According to r2SCAN+rVV10 with independent particles and r2SCAN+rVV10's gap, at 2000 nm, orthorhombic CsBiHgSe3 (Cmcm, orthorhombic) (gap: own, wavelength: 2000, thickness: 500) has a n at 2000 nm (for ħω < direct Eg) of 3.12 and a double refraction at 2000 nm (if that is longer than the direct-gap wavelength) of 0.594. At the r2SCAN+rVV10 with independent particles and HSE06's gap, at 2000 nm level, trigonal LaAgCdAs2 (P3m1, trigonal) (gap: HSE06, wavelength: 2000, thickness: 500) shows a n at 2000 nm (for ħω < direct Eg) of 3.85 and a double refraction at 2000 nm (if that is longer than the direct-gap wavelength) of 0.080.